DFT results

At the GGA-PBEsol level, α′-NaV₂O₅ (external pressure of 3 GPa) shows a net spin moment of 0.12 Bohr magnetons per atom. At the GGA-PBE level, BeHgZn2Te4 in C2 (remark: doubtful: it includes the strain energy of another functional's geometry) shows an energy relative to the Pmm2 ordering with 29% unlike pairs of 1.088 meV atom⁻¹. According to GGA-PBE, tetragonal Pb₂AlTaO₆ in P4/mmm ((001)-plane biaxial strain: +0.5%) has a lowest optical phonon frequency at Γ (imaginary shown as negative) of -34.03 cm-1, an average ε_∞ of 6.599 and a static refractive index n(0) averaged over directions of 2.569. According to GFN1-xTB (tight binding), monoclinic InGa₅P₃As₃ in Cm has an average volume per atom of 23.4 Å3/atom. At the PET-OMAD-S (machine-learned potential) level, monoclinic ZrTiWSi₆ in P2 ((001)-plane biaxial strain: -1.5%) shows an E_strain of 7.764 meV atom⁻¹ and a mean in-plane normal stress in the tension-positive convention of -5.900 GPa. According to PBE+D3(BJ), orthorhombic ordered AlSb₀.₅As₀.₅ in Pmn2₁ has a direction-averaged hole mass m_h (harmonic mean) of 0.338 m₀. At the GGA-PBEsol level, cubic manganese diselenide (MnSe₂) in Pa3̄ shows an average volume per atom of 16.3 Å3/atom. At the RPBE level, CsCl-type CoSi in Pm-3m shows an average volume per atom of 11.0 Å3/atom. According to MS2, trigonal Cu₂GaAlO₄ in P3̄m1 (remark: doubtful: it includes the strain energy of another functional's geometry) has a formation enthalpy of -1.68 eV per atom. According to GGA-PBEsol, orthorhombic Mn₂InB₂ in Cmmm has a formation enthalpy of -0.24 eV per atom. At the GGA-PBEsol level, tetragonal Ba₂TaRuO₆ in P4/mmm (-2% axial strain in the [100] direction) shows a calculated E_g of 0.00 eV. At the GFN1-xTB (tight binding) level, trigonal In₅AlN₆ in P31m shows a compression modulus of 79 GPa.